compound	symmetry	theory	remark	formation energy [eV/atom]
calcium tin oxide (CaSn$_{2}$O$_{3}$)	Pnma	MS0	doubtful: it includes the strain energy of another functional's geometry	-1.93
ordered Sr$_{0.5}$Ca$_{1.5}$Zn	P4mm	PBEsol	-	-0.14
palladium thallium fluoride (PdTl$_{2}$F$_{6}$)	P$\bar{3}$m1	r2SCAN+SOC	-	-1.77
tin tungsten selenide (Sn$_{3}$WSe$_{8}$)	P$\bar{3}$m1	LDA+SOC	doubtful: it includes the strain energy of another functional's geometry	-0.28
CoCu$_{3}$ intermetallic	C2/m	PBEsol	-	0.13
YbNi2B2C	I4/mmm	r2SCAN	-	-0.53
potassium actinium chloride (KAcCl$_{4}$)	Fd$\bar{3}$m	PET-MAD-S 1.6 (machine-learned potential)	-	-2.58
Ta$_{2}$MoPd intermetallic	P4/mmm	r2SCAN-L	doubtful: it includes the strain energy of another functional's geometry	-0.17